Within HSE06, Na₂RbAsF₆ [#225] is found to have a calculated smallest direct gap of 4.244 eV and a median energy of the optical transitions of 11.05 eV.